[PBEsol] cadmium sulfide (space group P6₃mc, No. 186), same cell size and shape as CdSe: lowest optical phonon at the zone centre (negative if imaginary) = 50.44 cm⁻¹
[r²SCAN+D3(BJ)] AlB3N4 (space group Imm2): lattice constant a = 2.629 Å, lattice constant b = 13.44 Å, lattice constant c = 4.685 Å, density = 2.317 g/cm³, mean distance to the nearest neighbour = 1.494 Å, shortest distance from Al to its first shell of neighbours = 1.650 Å